| crystal | case | functional | remark | result |
|---|---|---|---|---|
| perovskite BaTiO3 with 1 Zn for Ti and 2 La for Ba in 8 formula units | lowest arrangement found, stress-free, space group Cm | r2SCAN+rVV10 | not checked against measurements | effective coordination number of La 10.8; largest deviation of La from its ideal lattice site 0.24 angstrom; mean distance between titanium and its coordinating neighbours 1.950 angstrom; d_min of Ti bonds 1.853 angstrom; effective coordination number of Ti 5.5; largest deviation of Ti from its ideal lattice site 0.19 angstrom |
| vacancy-compensated HfO2:La (space group P42/nmc, 6.25 at.% La on a cation basis, 1.56% of O sites empty, dopants successively filling neighboring cation planes ⊥ b of the polar phase) | fully relaxed Hf30La2O63 supercell | r2SCAN+rVV10 | the tetragonal cell is distorted, and is tetragonal only on average | effective coordination number of La 7.3; average bond length l_av of La 2.427 angstrom; effective coordination number of Hf 6.6; average bond length l_av of Hf 2.133 angstrom; effective coordination number of O 3.3; average bond length l_av of O 2.141 angstrom |
| rock-salt ZnO with 4.17% La substitution and 2.08% compensating cation vacancies (both per cation site) | zero pressure, one Zn45La2O48 SQS | r2SCAN+rVV10 | - | effective coordination number of La 5.8; average bond length l_av of La 2.359 angstrom; effective coordination number of Zn 5.7; average bond length l_av of Zn 2.121 angstrom; effective coordination number of O 5.5; average bond length l_av of O 2.126 angstrom |
| perovskite SrHfO3 with 1 La for Sr and 1 K for Sr in 8 formula units | lowest arrangement found, stress-free, space group Pm | r2SCAN+rVV10 | not checked against measurements | effective coordination number of La 8; largest deviation of La from its ideal lattice site 0.20 angstrom; mean distance between potassium and its coordinating neighbours 2.860 angstrom; d_min of K bonds 2.648 angstrom; effective coordination number of K 9.5; largest deviation of K from its ideal lattice site 0.07 angstrom |
| perovskite SrZrO3 with 1 La for Sr and 1 N for O in 8 formula units | lowest arrangement found, stress-free, space group Pm | r2SCAN+rVV10 | not checked against measurements | effective coordination number of La 7.1; largest deviation of La from its ideal lattice site 0.22 angstrom; mean distance between zirconium and its coordinating neighbours 2.103 angstrom; d_min of Zr bonds 2.079 angstrom; effective coordination number of Zr 6; largest deviation of Zr from its ideal lattice site 0.05 angstrom |
| antipolar Pbca Hf0.5Zr0.5O2 co-doped with 3.12% La on the cation sublattice and 1.56% H on the anion sublattice | zero pressure, one Zr16Hf15LaO63H SQS | r2SCAN+rVV10 | - | effective coordination number of La 7.0; average bond length l_av of La 2.360 angstrom; effective coordination number of Hf 6.9; average bond length l_av of Hf 2.134 angstrom; effective coordination number of Zr 6.8; average bond length l_av of Zr 2.149 angstrom |
| monoclinic (P21/c) HfO2 with La on 3.12% of the cation sites and V on 3.12% of the cation sites | stress-free, one quasi-random Hf30LaVO64 cell | r2SCAN+rVV10 | - | effective coordination number of La 6.7; average bond length l_av of La 2.344 angstrom; effective coordination number of Hf 6.7; average bond length l_av of Hf 2.127 angstrom; effective coordination number of V 4.2; average bond length l_av of V 1.852 angstrom |
| polar orthorhombic (Pca21) ZrO2 with La on 6.25% of the cation sites and compensating vacancies on 1.56% of the O sites | clamped to the polar phase's (111) plane at +2% biaxial strain, in its own lowest orientation, one quasi-random Zr30La2O63 cell | r2SCAN+rVV10 | - | effective coordination number of La 6.6; average bond length l_av of La 2.412 angstrom; effective coordination number of Zr 6.5; average bond length l_av of Zr 2.150 angstrom; effective coordination number of O 3.3; average bond length l_av of O 2.157 angstrom |
| (La, Ta) co-doped monoclinic HfO2 (P21/c) with 6.25% La and 6.25% Ta on the cation sites | coherent with the (001) plane of the polar phase at -2% biaxial strain, in its own most stable orientation, one SQS supercell (Hf28La2Ta2O64) | r2SCAN+rVV10 | - | effective coordination number of La 6.5; average bond length l_av of La 2.323 angstrom; average bond length l_av of Hf 2.109 angstrom; average bond length l_av of Ta 2.024 angstrom |
| perovskite CaTiO3 with 1 Zn for Ti and 2 La for Ca in 8 formula units | lowest arrangement found, stress-free, space group P1 | r2SCAN+rVV10 | not checked against measurements | effective coordination number of La 8.2; largest deviation of La from its ideal lattice site 0.18 angstrom; mean distance between titanium and its coordinating neighbours 1.949 angstrom; d_min of Ti bonds 1.842 angstrom; effective coordination number of Ti 5.8; largest deviation of Ti from its ideal lattice site 0.13 angstrom |